Calculated properties

W2TeCrO12 (Pm, #6) / DFT (PBE) (remark: doubtful: the cell and its end members may not have kept one structure) / enthalpy of mixing ΔH_mix from the Pmm2 end members W3CrO12 and Te3CrO12 -2.673 meV per atom